DFT results

Within r²SCAN+rVV10//rev-vdW-DF2, chlorine transfer from adsorbed SiClN(C(CH$_{3}$)(NCH$_{3}$))(CH$_{3}$) to the Ni-terminated δ-Ni$_{2}$Si(100) surface (b < a < c cell) leaving adsorbed SiN(C(CH$_{3}$)(NCH$_{3}$))(CH$_{3}$) (remark: not checked against measurements; the surface itself rearranges) is found to have a ΔE of reaction with adsorbates at infinite separation of 0.00 eV.
CH$_{2}$CC* → CHCC* + H* on Al/Ni-terminated NiAl(110) was studied in rev-vdW-DF2 (remark: not checked against measurements), where its ΔE of reaction with adsorbates at infinite separation equals 0.43 eV.